a single Ru adatom on W(110) with Ag in a quarter of its top layer; r²SCAN+rVV10 (remark: the added element's arrangement is assumed); energy change upon incorporation by exchange with a surface atom -0.916 eV
Co adatom on Cu(110); r²SCAN+rVV10; energy change upon incorporation by exchange with a surface atom -0.045 eV